Al₃KP₄Sn in P6₃mc / DFT-HSE06 / computed band gap: 1.5 eV